DFT results

vacancy-ordered double perovskite Cs2WCl6 in Fm-3m was studied in r2SCAN, where its Hill-averaged Poisson ratio equals 0.285, its isotropic aggregate VP equals 2.283 km s⁻¹, its transverse sound velocity vt of the polycrystalline aggregate equals 1.252 km s⁻¹ and its ΘD (elastic) equals 133.2 K.